Simulation summary

AuCuSn2 (P-3m1, no. 164) (-3% uniaxial strain parallel to [0001]) was studied in DFT-PBEsol, where its avg. transverse strain εT equals 0.871 %.
Within DFT-PBE, Ba2MnNiO6 (P4/mmm, no. 123) (+1% uniaxial strain parallel to [110]) is found to have an avg. transverse strain εT of -0.354 %.
As2MgSn (R3m, no. 160) (-3% uniaxial strain parallel to [0001]) was studied in DFT-PBEsol, where its avg. transverse strain εT equals 0.669 %.
Al2NP (P3m1, no. 156) (-2.4% uniaxial strain parallel to [1-100]) was studied in DFT-PBE, where its avg. transverse strain εT equals 0.659 %.
Within DFT-PBEsol, rutile hafnium dioxide (+1% uniaxial strain parallel to [110]) is found to have an avg. transverse strain εT of -0.133 %.
MgAl2CGe (P3m1) (-1.2% uniaxial strain along [0001]) was studied in DFT-r2SCAN, where its avg. transverse strain εT equals 0.226 %.
Within DFT-PBE, W2Mo3N5 (P-6m2) (+2.4% uniaxial strain along [0001]) is found to have an avg. transverse strain εT of -0.619 %.
C5Ti4W (R-3m, no. 166) (+3.6% uniaxial strain parallel to [0001]) was studied in DFT-PBE, where its avg. transverse strain εT equals -0.732 %.
AlCrN2Ti4 (P-6m2, no. 187) (-0.5% uniaxial strain parallel to [0001]) was studied in DFT-PBEsol, where its avg. transverse strain εT equals 0.088 %.
CHfN2Zr2 (P3m1, no. 156) (-2.4% uniaxial strain parallel to [0001]) was studied in DFT-PBEsol, where its avg. transverse strain εT equals 0.618 %.
1T-platinum(IV) selenide (P-3m1, no. 164) (-1.2% uniaxial strain parallel to [1-100]) was studied in PBE+D3(BJ), where its avg. transverse strain εT equals 0.476 %.
Within DFT-PBEsol, As2GaIn2P (P3m1, no. 156) (+3% uniaxial strain parallel to [0001]) is found to have an avg. transverse strain εT of -0.637 %.